Crystal; Space group; System; Method; Result
monoclinic tungsten sulfide selenide; Cm, monoclinic; ε_biax = -1% in the (001) plane; PBE+D3(BJ); "maximum first-shell bond length around sulfur 2.402 angstrom; ε_zz (z normal to the (001) plane) 0.540 %"
orthorhombic Ge2 S1 Se1; Pmn21, orthorhombic; ε_biax = -1.5% in the (010) plane; rev-vdW-DF2; maximum first-shell bond length around sulfur 2.478 angstrom
HfW3S4O4; Cmmm; -; GGA-PBE; maximum first-shell bond length around sulfur 2.473 angstrom
Ag5SbS4; Cmc21; -2% biaxial strain in the (010) plane; GGA-PBEsol; "maximum first-shell bond length around sulfur 2.859 angstrom; ε_zz (z normal to the (010) plane) 2.508 %"
orthorhombic Cs4 Ge3 S3; Fmm2, orthorhombic; at 1 GPa; r2SCAN meta-GGA; "maximum first-shell bond length around sulfur 2.498 angstrom; volume strain ε_V -5.306 %"
orthorhombic Al2 S1 Te1; Fmmm, orthorhombic; at 3 GPa; r2SCAN meta-GGA; "maximum first-shell bond length around sulfur 2.246 angstrom; volume strain ε_V -9.308 %"
monoclinic Mo1 Re1 S4; Cm, monoclinic; +2.4% strain applied along the [010] axis; PBE+D3(BJ); "maximum first-shell bond length around sulfur 2.432 angstrom; average transverse strain -0.731 %"
orthorhombic Pb4 S1 Se1 Te2; Pmm2, orthorhombic; ε_biax = -1.6% in the (001) plane; GGA-PBE; "maximum first-shell bond length around sulfur 3.149 angstrom; ε_zz (z normal to the (001) plane) 1.217 %"